MnFe₈(011̄2) surface (space group No. 148) | r2SCAN meta-GGA | surface energy per unit area: 2.39 J/m²
BaGeTeO₆(101̄2) surface (space group No. 188) | r2SCAN+rVV10 (remark: may be polar) | surface energy per unit area: 1.05 J/m²